Q: What does vdW-DF-cx give for silicon monoselenide in Cmc2_1?
A: The formation enthalpy is -0.26 eV per atom.

Q: What does r²SCAN give for Zr2Si3Sb in Cmcm?
A: The formation enthalpy is -0.65 eV per atom.

Q: What does r²SCAN give for chalcopyrite-type LiPN2?
A: The formation enthalpy is -0.96 eV per atom.

Task: estimate the r²SCAN result for Ti2W2AlC3 in R-3m.
Answer: formation enthalpy -0.58 eV per atom

Task: estimate the r²SCAN+rVV10 result for CuNi3Te4 in C2/m.
Answer: formation enthalpy -0.13 eV per atom

Task: estimate the r²SCAN result for YCu2ScS4 in P2_1/m.
Answer: formation enthalpy -1.53 eV per atom

Task: estimate the r²SCAN+rVV10 result for RbSbO2 in C2/c.
Answer: formation enthalpy -1.68 eV per atom

Task: estimate the r²SCANh result for PtGe11O24 in C2/c.
Answer: formation enthalpy -1.69 eV per atom